Simulation summary

Formula & Space group & System & Method & Remark & Total magnetic moment per cell [μB] & Largest atomic spin magnetic moment [μB] \\
\hline
BrCd$_2$ClH$_2$O$_2$ & P3m1, #156 & substitutional selenium on the bromine site (SeBr), substitution level 1/4 & r2SCAN & doubtful & 0.375 & 0.184 \\
FeO$_6$Pb$_2$Ta & Fm-3m, #225 & neutral lead vacancy (VPb), periodic cell with 40 atoms & TPSS & not the ground state & 18 & 3.702 \\
BN & P-6m2 & neutral B interstitial, 36-atom cell & LAK & - & 1 & 0.281 \\
Al$_2$Ga$_2$NP$_3$ & C2, #5 & substitutional germanium on the nitrogen site (GeN), substitution level 1/4 & PBE & doubtful & 0.104 & 0.025 \\
HfN$_2$OSi & P2$_1$, #4 & substitutional indium on the silicon site (InSi), substitution level 1/6 & r2SCAN+D3(BJ) & - & 1 & 0.495 \\
K4ZnP2 & R-3m & Se substituting for P, 1 in 8 & PBEsol & doubtful: the moment doesn't fit the electron count, so bands are partly filled on this k-mesh & 0.750 & 0.027 \\
ordered Sn$_{0.75}$Ge$_{0.25}$O$_2$ & Pmmm, #47 & neutral tin vacancy (VSn) (site 2 of 3), periodic cell with 24 atoms & PW91 & - & 3.929 & 0.588 \\
Ga4Te2SeS & P3m1 & Cl substituting for S, 1 in 4 & LDA & doubtful: the moment doesn't fit the electron count, so bands are partly filled on this k-mesh & 0.552 & 0.081 \\